Computed values

Q: What does r2SCAN meta-GGA give for Ti6Al2C (Fm-3m)?
A: The formation energy is -0.45 eV per atom.

Q: What does HSE06 hybrid DFT give for Ag2MgSiO4 (I-4)?
A: The formation energy is -1.84 eV per atom.

Task: estimate the r²SCAN+rVV10 result for La2N2S (C2/c).
Answer: formation energy -1.85 eV per atom

Q: What does r²SCAN+U give for Mg24Zn4Ni3GeO32 (I4/mmm)?
A: The formation energy is -2.61 eV per atom.

Q: What does r2SCAN meta-GGA give for BaSn3O4 (P-62c)?
A: The formation energy is -1.86 eV per atom.

Q: What does r²SCAN+rVV10 give for K3V3O8 (P-3m1)?
A: The formation energy is -2.59 eV per atom.

Task: estimate the r²SCANh result for Ca12Bi7ScGe12O48 (R-3).
Answer: formation energy -2.28 eV per atom

Task: estimate the r2SCAN meta-GGA result for Ba8AgTa7O16N8 (P4mm).
Answer: formation energy -2.33 eV per atom

Task: estimate the r2SCAN meta-GGA result for SrGe(BO3)2 (R-3).
Answer: formation energy -2.59 eV per atom

Task: estimate the r²SCAN+rVV10 result for Zn2Ni(BC4N4)3(CN)4 (P3m1).
Answer: formation energy 0.34 eV per atom

Q: What does r2SCAN meta-GGA give for K2AgAs (Cmcm)?
A: The formation energy is -0.51 eV per atom.

Q: What does r2SCAN meta-GGA give for ZrCu5Al7 (Imm2)?
A: The formation energy is -0.35 eV per atom.

Q: What does r2SCAN meta-GGA give for ZnGeO3 (C2/c)?
A: The formation energy is -1.74 eV per atom.

Task: estimate the GGA-PBEsol result for Ca3Pt2Ga (Fd-3m).
Answer: formation energy -0.68 eV per atom

Q: What does B3LYP give for Cu8MgZn15Al8S32 (I-4)?
A: The formation energy is -1.09 eV per atom.

Task: estimate the r2SCAN meta-GGA result for CrAu4 (I4/m).
Answer: formation energy -0.08 eV per atom